compound; space group; system; functional; remark; result
isolated Li⁰–Ti⁰ atom pair; -; lowest electronic state found, spin-unrestricted; scalar-relativistic MP2; unlike r2SCAN's; "net number of unpaired electrons at 0.125 Å 1; net number of unpaired electrons at 1.1 Å 1; net number of unpaired electrons at 1.2 Å 1; net number of unpaired electrons at 1.3 Å 1; net number of unpaired electrons at 1.4 Å 1"
InMg; P4/mmm; -; r2SCAN + Boltzmann transport; this method missed its lab check; "phonon-limited electrical resistivity along a at 295 K 5.00 μΩ-cm; electron-phonon resistivity at 295 K along [001] 6.11 μΩ-cm; ρph,avg at 295 K (average over directions) 5.32 μΩ-cm"
WSi2; I4/mmm; free-standing 1.17 nm thick (001) film, 9 atomic layers, both faces Si-terminated and cut 1.29 Å above the next W layer; PBEsol + non-self-consistent spin-orbit coupling on rescaled r2SCAN geometries; -; density of states at the Fermi level 0.538 states/(eV atom)
L21 InNi2Sc; -; r2SCAN structure; LAK; -; ρ₀λ figure of merit in the constant-mean-free-path approximation 9.26 ×10⁻¹⁶ Ω m²
gas-phase ligand exchange between Ti(CH3)Cl3 and AlH3 to form TiHCl3 and AlH2(CH3); -; -; ωB97X-D3(BJ); -; "length of the newly formed Ti–H bond in the first product 1.65 Å; first-product Mayer bond order for the newly created Ti–H bond 0.97; partial atomic charge (Hirshfeld) on Ti in product 1 0.44 e; Al–C internuclear separation for the new bond in the second-listed product 1.95 Å; Al–C Mayer bond order in the second product (new bond) 1.07; charge on the aluminum centre in the second product by Hirshfeld partitioning 0.52 e"
(110) surface of molybdenum, initially bare, with 4.8 hydrogen atoms added per square nanometer; -; recoil ejection of Mo from the surface, kick along the outward normal to the Mo atom, which has 10 Mo-Mo and 2 Mo-H bonds to the surface and lies 1.10 Å below the highest atom, 0.84 nm² cell at 0 K, one trajectory after a recoil of 8.122 eV; r2SCAN molecular dynamics; -; "height gained by the molybdenum atom after 13.99 fs 0.55 Å; height gained by the molybdenum atom after 27.19 fs 1.03 Å; height gained by the molybdenum atom after 42.59 fs 1.53 Å; height gained by the molybdenum atom after 60.19 fs 2.03 Å; height gained by the molybdenum atom after 79.99 fs 2.50 Å; height gained by the molybdenum atom after 106.39 fs 3.01 Å"
aqueous half-reaction [Mn(OH)2(H2O)4]⁺ + e⁻ ⇌ [Mn(OH)2(H2O)3] + H2O; -; -; ωB97M-V/SMD//B3LYP-D4 with no outer waters and a literature proton hydration energy; "this method missed its lab check; the method's mean absolute error on like measurements is 0.49 V"; standard-state reduction potential referenced to SHE 0.55 V
the aqueous equilibrium [Ni(H2O)6]²⁺ + C9H6NO⁻ ⇌ [Ni(C9H6NO)(H2O)4]⁺ + 2 H2O; -; ligand, in any protonation state: 8-hydroxyquinolinate; LC-ωPBE-D3(BJ)/SMD//B3LYP-D4 with no outer waters; "the same calculation in ωB97M-V/SMD missed its lab check; the method's mean absolute error on like measurements is 8.8 log units"; log K for binding at 25 °C 20.4
fragmentation of surface-bound MoO(OH) into surface-bound MoO and OH on the silicon-terminated (10-11) face of MoSi2 in its hexagonal form; -; -; rev-vdW-DF2; this method puts whole depositions too far uphill; ΔE_rxn (species adsorbed separately) 0.26 eV
uncharged aqueous species [Ge(H2PO4)2(OH)2(H2O)]; -; "trigonal bipyramidal, singlet, ligand bound by 2 phosphoryl O, protonated at phosphoryl O ×4; ligand, in any protonation state: phosphate"; B3LYP-D4/C-PCM with 12 explicit outer waters; a species may have a lower form; "average Ge–O(phosphoryl) bond length 1.865 Å; average Ge–OH bond length 1.778 Å; average germanium–water bond length 1.972 Å; total number of HBs donated to the outer solvating waters 6; number of H-bonds accepted by the solute from the outer waters 6"
Ni2Si; Pnma; H migration by the interstitial mechanism; r2SCAN+rVV10 on rescaled r2SCAN geometries; "not checked against measurements; reaching this path from the most stable site may cost more"; "Em (3D diffusion, without ZPE) 0.50 eV; 3D diffusion barrier with r2SCAN zero-point correction 0.55 eV"
amorphous oxide with a metal composition of In:Ga:Zn = 1:1:4; -; "Zn atom (bonded to 4 O; 2.93 Å from the defect) at interstitial H (charge +1; as a hydroxyl; nearest metals Ga at 2.5 Å, Zn at 2.5 Å, Zn at 2.5 Å, Zn at 2.6 Å and Zn at 2.9 Å)"; LAK on r2SCAN geometries; "such values missed their lab check; a learned potential made the glass"; zinc-67 quadrupolar coupling C_Q -17.0 MHz
reaction MoF5(g) + SiH4(g) → Mo(SiH3)F4(g) + HF(g); -; -; PW6B95-D3(BJ)//ωB97X-D3(BJ); not checked against measurements; enthalpy change of the reaction at 298 K 61.5 kJ/mol
antipolar Pbca Hf0.5Zr0.5O2 co-doped with 6.25% Gd and 3.12% Ti on the cation sublattice and charge-compensated by 1.56% vacancies on the O sublattice; -; stress-free, one quasi-random Zr15Hf14Gd2TiO63 cell; r2SCAN+rVV10; "not checked against measurements; 4f levels left out"; theoretical band gap (counting any defect levels) 3.6 eV
gadolinium and niobium co-doped tetragonal-phase ZrO2 (P42/nmc), at 12.5% and 12.5% of cation sites, respectively; -; stress-free, one quasi-random Zr24Gd4Nb4O64 cell; HSE06 on r2SCAN+rVV10 geometries; "not checked against measurements; 4f levels left out"; "highest occupied energy level vs. that of the polar Pca2_1 polymorph, aligned on the anions -0.11 eV; CBM position referenced to the CBM of the polar Pca21 phase, using anion alignment 0.13 eV"
N dopant at the O site of amorphous Ga-Zn-O with cation ratio Ga:Zn = 1:2; -; at an O site originally bonded to Ga at 1.89 Å, Zn at 1.96 Å, Zn at 2.01 Å, Zn at 2.02 Å; DD-PBE0; "a learned potential made the glass; not checked against measurements, and a related check on crystals missed; one site in one model"; "energy of the oxygen vacancy filling reaction with half a molecule of N2 (defect charge 0 unfilled and -1 filled, Fermi level at the conduction band minimum, negative if favoured) -0.36 eV; energy of the oxygen vacancy filling reaction with half a molecule of N2 (defect charge +2 unfilled and -1 filled, Fermi level at the conduction band minimum, negative if favoured) -1.89 eV"
ruthenium metal (Ru); Fm-3m; Zr on Ru's site at the coherent twin boundary on (111); PBEsol on r2SCAN geometries; not checked against measurements; "ΔE_seg (site adjacent to the fault plane, nearest position, negative = segregation favored) 0.245 eV; segregation energy at the lowest-energy site near the fault (negative = bound) -0.099 eV"
MoO2(NH3)Cl2* decomposition to MoO2(NH3)Cl* + Cl* over Mo/N-terminated β-Mo2N(001); -; -; r2SCAN+rVV10//rev-vdW-DF2; the same calculation in rev-vdW-DF2 missed its lab check; activation energy from the adsorbed reactant 0.37 eV
a-SiO2 with 4.1 surface OH sites per nm²; -; band of the umbrella of CH3 bonded to C (one mode per cell) at the reacting site after the step O-H* + Si(nPr)Cl3 → O-Si(nPr)Cl2* + HCl, 1.5 nm² cell; r2SCAN+rVV10; "such values missed their lab check in r2SCAN+rVV10; one small patch, and a learned potential made the glass; the product may have lower forms"; harmonic vibrational frequency 1396 cm⁻¹
B on Se's site in free-standing monolayer InSe; -; -; r2SCAN+rVV10; not checked against measurements; formation energy when neutral (from α-B and solid Se) 4.62 eV
diamond cubic Si; Fd-3m; Pt on Si's site next to interstitial H, charge 0, spin 1/2, about Cs symmetry, nucleus: Pt with 1 H at 1.62 Å and 4 Si at 2.37 to 2.38 Å, part of the defect and with the most spin; HSE06; "transition-metal guests' couplings missed their lab check; much of the isotropic part may be the PAW potential's error; the orbital term is left out, and may be large"; "smallest-magnitude principal value of the ¹⁹⁵Pt hyperfine tensor 274 MHz; ¹⁹⁵Pt hyperfine A-tensor eigenvalue of intermediate magnitude -462 MHz; ¹⁹⁵Pt hyperfine A-tensor eigenvalue of greatest magnitude -610 MHz; core-polarization part of the isotropic ¹⁹⁵Pt hyperfine coupling -77.7 MHz"
aqueous conversion of [Fe(CN)(H2O)5]²⁺ (octahedral, sextet, ligand bound by 1 C) to [Fe(HCN)(OH)(H2O)5]²⁺ (pentagonal bipyramidal, sextet, ligand bound by 1 N, protonated at C); -; "balanced by liquid water; ligand, in any protonation state: cyanide"; PBE0-D3(BJ)/SMD//B3LYP-D4 with no outer waters; not checked against measurements; standard Gibbs energy change (ΔG°, 25 °C) 22.1 kJ/mol
InGaZnO4 (R3m) with Tl on 11.1% of the In sites (1.4×10²¹ cm⁻³); -; crystal with Ga and Zn in separate layers, periodic array of neutral dopants, at the undoped r2SCAN lattice, no spin-orbit coupling; HSE06 on r2SCAN geometries; not checked against measurements; "doped-to-undoped conduction band velocity ratio at the filling level for one electron per dopant, corrected for supercell band folding 0.94; spectral weight of the unfolded conduction band at the level corresponding to one electron per dopant 85 %; site-projected CB weight on Tl (at the filling level for 1 electron/dopant) 16 %; projected weight of the undoped conduction band on the atom to be replaced, at the level one electron per dopant would reach 2.9 %"
gaseous SiF(OH); -; name: fluoro(hydroxo)silicon; B2GP-PLYP-D3(BJ)//ωB97X-D3(BJ); "not checked against measurements; more diffuse functions might bind the anion more; the ion is at best metastable"; "adiabatic electron affinity -0.09 eV; anion VDE 0.14 eV"
HfO2(-111) (monoclinic, clean surface); -; ordered monolayer of the amine C6H7N (R-NH2 → RNH2*, R = phenyl), 4.58 molecules per nm², 2 per cell; r2SCAN+rVV10 on rev-vdW-DF2 geometries; "this kind of calculation missed its lab check; such changes were mostly too negative; protons moved, so the layer isn't quite the equation's product"; work function change upon coating (vacuum level shift, no band bending) -1.20 eV
zinc-blende InP; F-43m; N on P's site next to a vacancy of P, charge +3, Cs symmetry, local vibrational mode: the highest of 3, mainly a stretch of In-N; r2SCAN; -; "harmonic frequency 502 cm⁻¹; harmonic frequency calculated in the 64-atom host supercell with one k-point 508 cm⁻¹; harmonic wavenumber after ¹⁴N → ¹⁵N isotopic substitution at the defect N atom 486 cm⁻¹"
NiGa; Pm-3m; slip by 1/2[1-11] on (110); RPBE on r2SCAN geometries; "not checked against measurements; the energy rises all the way to the end"; unstable stacking fault energy γ_usf with relaxation only normal to the slip plane 422 mJ/m²
amorphous In-Zn-O with In:Zn = 1:3; -; "O atom (bonded to 1 In and 3 Zn; to 4 Zn without the defect; 3.73 Å from the defect) at an O vacancy (charge 0; the missing O was bonded to 1 In and 3 Zn; nearest metals Zn at 1.4 Å, Zn at 1.8 Å, In at 2.0 Å, Zn at 2.5 Å and Zn at 3.1 Å)"; HSE06 on r2SCAN geometries; "such values missed their lab check; a learned potential made the glass; the structure isn't a minimum in HSE06"; nuclear quadrupole coupling constant C_Q of ¹⁷O 3.54 MHz
gas-phase protolysis Co(tmeda)Cl2 + CH3OH → Co(tmeda)(CH3O)Cl + HCl; -; tmeda: tetramethylethylenediamine; r2SCAN-D4//ωB97X-D3(BJ); the same calculation in ωB97M-V missed its lab check on transition metals' reaction enthalpies; enthalpy change of the reaction at 298 K 85.8 kJ/mol
amorphous Al2O3 surface with an F coverage of 7.2 nm⁻²; -; reaction Al* + 3 F* + 3 Sn(acac)2(g) → Al vacancy + Al(acac)3(g) + 3 SnF(acac)(g) at a top Al atom (originally bonded to 2 O and 2 F), 1.11 nm² cell; rev-vdW-DF2//r2SCAN+rVV10; "r2SCAN+rVV10 missed its lab check on which materials etch; one patch of a glass that a learned potential made; the surface is metastable, as it has a lower form"; overall reaction energy per atom removed 1.07 eV
gaseous InMe2(NC4H8); -; name: dimethyl(pyrrolidino)indium; ωB97M-V//ωB97X-D3(BJ); not checked against measurements; "VIE 7.39 eV; adiabatic ionization energy (AIE) 6.72 eV; adiabatic electron affinity 0.33 eV; anion VDE 1.12 eV"
gaseous CoBr; -; name: cobalt monobromide; binary-encounter-Bethe (BEB) theory on Hartree-Fock orbitals with an ωB97M-V threshold; "not checked against measurements; its ionization threshold is unsure; Hartree-Fock's electronic state may differ from DFT's"; "10 eV total electron ionisation (EI) cross-section 0.197 Å²; 12 eV total electron ionisation (EI) cross-section 0.810 Å²; 15 eV total electron ionisation (EI) cross-section 2.20 Å²; 20 eV total electron ionisation (EI) cross-section 4.01 Å²; 30 eV total electron ionisation (EI) cross-section 6.07 Å²; 50 eV total electron ionisation (EI) cross-section 7.41 Å²"